Crystal; Space group; Method; Result
Ru2NiTi3; P4/mmm, #123; r2SCAN meta-GGA; "interband imaginary permittivity ε″ at 0.5 eV 62; interband imaginary permittivity ε″ at 0.75 eV 36; interband imaginary permittivity ε″ at 1 eV 25; interband imaginary permittivity ε″ at 1.25 eV 24; interband imaginary permittivity ε″ at 1.5 eV 24; interband imaginary permittivity ε″ at 2 eV 27"
MnBiBa2S5; Cmc21, #36; r2SCAN+rVV10; net magnetic moment μ 0.00 μ_B/atom
Mo16YO44; P1, #1; r2SCAN+U; "nearest-neighbour Mo–O distance 1.74 Å; nearest-neighbour Y–O distance 2.35 Å"
CmMnSbO; P4/nmm, #129; r2SCAN meta-GGA; "Cm 6d electron count per atom (filled states) 1.4; centroid of the occupied Cm 6d PDOS (VBM set to zero) -4.45 eV; Cm 5f electron count per atom (filled states) 7.1; centroid of the occupied Cm 5f PDOS (VBM set to zero) -3.19 eV; Mn 3d PDOS per atom integrated over occupied states 5.5; normalized first moment of the occupied Mn 3d projected density of states about the VBM -3.29 eV"
In5AuLa6; Immm, #71; r2SCAN meta-GGA; "nearest-neighbour La–Au distance 3.30 Å; nearest-neighbour La–In distance 3.37 Å"
C8H6N2O5W; P-1, #2; r2SCAN+rVV10; cohesive energy with SOC 5.30 eV per atom
TaSbO4; Pnna, #52; r2SCAN meta-GGA; "Sb quadrupolar coupling constant CQ (absolute value) 443 MHz; Sb NQR frequency ν_NQR (highest line) 130 MHz"
Sr2AlGe3; Fmmm; r2SCAN meta-GGA; "real relative permittivity (n² − k²) at 633 nm 0.73; imaginary part of the dielectric function at 633 nm 11"
AlCoPu; Amm2, #38; r2SCAN meta-GGA; "nearest-neighbour Co–Al distance 2.50 Å; nearest-neighbour Pu–Co distance 2.74 Å"
AsO2; P21/m, #11; r2SCAN+rVV10; "energy above the convex hull 33 meV/atom; cohesive energy 4.17 eV per atom; crystallographic density Dx 4.29 g/cm3"
TbTl3; Pm-3m; r2SCAN meta-GGA; "Bader partial charge averaged over Tb sites 1.45 e; Bader partial charge averaged over Tl sites -0.48 e"
Fe2CoNiSr4O12; Cm, #8; r2SCAN+U; "O 2p PDOS per atom integrated over occupied states 5.1; normalized first moment of the occupied O 2p projected density of states about EF -2.37 eV"
NpNiAgO6; P-31c, #163; r2SCAN+U; "Ag local moment -0.53 μB; Ni local moment 1.40 μB; Np local moment 0.04 μB; O local moment -0.14 μB"
ThAgKS3; Cmcm, #63; r2SCAN+rVV10; "electric field gradient Vzz at Th -17.2 ×10²¹ V/m²; η of the EFG at Th 0.64; Th quadrupolar coupling constant CQ (absolute value) 1295 MHz; Th NQR frequency ν_NQR (highest line) 363 MHz"
Sc4C2BiS; P-6m2, #187; r2SCAN meta-GGA; "electric field gradient Vzz at S 1.99 ×10²¹ V/m²; η of the EFG at S 0.00; S quadrupolar coupling constant CQ (absolute value) 3.34 MHz; S NQR frequency ν_NQR (highest line) 1.67 MHz"
CuGdSrTe3; Cmcm, #63; r2SCAN+rVV10; "Bader partial charge averaged over Sr sites 1.50 e; Bader partial charge averaged over Gd sites 1.73 e; Bader partial charge averaged over Cu sites 0.14 e; Bader partial charge averaged over Te sites -1.12 e"